Compound, Space group, Case, Theory, Remark, Result
tetragonal YRh₄Si₂, #136, -, r²SCAN+SOC, -, "near-Fermi-level density of states (DOS, window half-width ≈ 0.4 eV) 0.597 states/eV per atom"
Ba2PdSe, R-3m, "(11-20) surface, 6.8 Å film", PBEsol, -, ionization potential 3.09 eV
triclinic Si₂Te₂I, #2, -, r²SCAN+D3(BJ), -, electron effective mass m* 0.85 m₀
trigonal TiTaN, #156, "C substitutional on N (C_{N}), 1 in every 9 substituted", r²SCAN, -, "near-Fermi-level density of states (DOS, window half-width ≈ 0.4 eV) 0.281 states/eV per atom"
Y5P4Sb, R-3m, -, HSE06, -, "near-Fermi-level density of states (DOS, window half-width ≈ 0.4 eV) 0.118 states/eV per atom"
thortveitite-type Ca2As2O7, C2/m, "H substituting for O (site 1 of 3), 1 in 21", r²SCAN, -, cell spin magnetic moment 1 μ_B; largest local magnetic moment (spin contribution) 0.085 μ_B
tetragonal ZrGaSe(100) surface, #129, 9.1 Å slab, r²SCAN+rVV10, -, "near-Fermi-level density of states (DOS, window half-width ≈ 0.2 eV) 0.585 states/eV per atom"
tetragonal TiTa₂NbC₄, #99, "Zr substitutional on Ta (Zr_{Ta}) (site 1 of 2), 1 in every 8 substituted", optPBE-vdW, -, "near-Fermi-level density of states (DOS, window half-width ≈ 0.4 eV) 0.324 states/eV per atom"
monoclinic Rb₂AgCl₇, #12, "neutral vacancy on the Ag sublattice (V_{Ag}), 40-atom supercell", r²SCAN, -, average outward movement of the atoms coordinating the defect site -0.013 angstrom; largest atomic shift in the host crystal 1.467 angstrom
orthorhombic SrCaAuAl(010) surface, #38, 6.5 Å slab, r²SCAN+SOC, -, WF 3.08 eV
monoclinic Ag₆ZnGa₅, #12, -, LDA, -, "near-Fermi-level density of states (DOS, window half-width ≈ 0.4 eV) 0.324 states/eV per atom"
monoclinic Nb₅SiAs₂, #15, -, MGGAC, -, "near-Fermi-level density of states (DOS, window half-width ≈ 0.4 eV) 0.514 states/eV per atom"
monoclinic TiPtAg, #10, -, r²SCAN-L, -, total magnetic moment per atom 0.34 μB/atom
trigonal Ru₂Co₃Ni(112̄0) surface, #156, 5.2 Å slab, HSE06, -, largest local magnetic moment (spin contribution) 2.138 μ_B
trigonal PdNi₃GeSi, #156, -, PBEsol, -, lowest optical phonon frequency at Γ (imaginary shown as negative) 102.7 cm⁻¹
tetragonal W₃B₂(101) surface, #127, 9.7 Å slab, r²SCAN+SOC, doubtful: it includes the strain energy of another functional's geometry, γ_surf 3.47 J m⁻²
rhombohedral InGeTe, #166, "sheet, 1L nanosheet", PBEsol+D3(BJ), -, ionization potential 5.15 eV
Nb4Co4SiGe3, P-43m, -, r²SCAN, doubtful, harmonic mean of the directional hole effective masses 0.578 m₀
monoclinic TaNb₅As₂P₄, #8, "neutral vacancy on the As sublattice (V_{As}) (site 1 of 2), 36-atom supercell", r²SCAN, -, "near-Fermi-level density of states (DOS, window half-width ≈ 0.4 eV) 0.328 states/eV per atom"
rhombohedral RbLaS₂(112̄0) surface, #166, 6.4 Å slab, PBEsol, -, γ_surf 0.71 J m⁻²
Rb6Te5Se, P31m, -, r²SCAN, -, atomic volume 46.7 A^3/atom
hexagonal Bi₂Si₃O₉, #176, -, PBEsol, -, enthalpy of formation -2.35 eV atom⁻¹
orthorhombic ZrTiAs₂Te₂(100) surface, #44, 5.4 Å slab, TM, -, "near-Fermi-level density of states (DOS, window half-width ≈ 0.2 eV) 0.618 states/eV per atom"
monoclinic BaCoSeSO₈, #8, -, r²SCAN, doubtful: two programs disagree under PBEsol, lattice parameter a 8.182 angstrom; lattice parameter c 7.840 angstrom; conventional-cell β 96.29 degrees